Computed values

| compound | space group | functional | volume [Å³/atom] |
|---|---|---|---|
| Ba3PbNd8Pd4O20 | Pc, No. 7 | DFT (r2SCAN) | 15 |
| PdPtCu | P3m1 | DFT (r2SCAN) | 14 |
| Ca-Dy-Pd-Bi compound CaDy<sub>4</sub>Pd<sub>2</sub>Bi | I4/mcm | DFT (r2SCAN) | 26 |
| Gd<sub>2</sub>ScC<sub>2</sub>I | P-3m1 | DFT (r2SCAN) | 20 |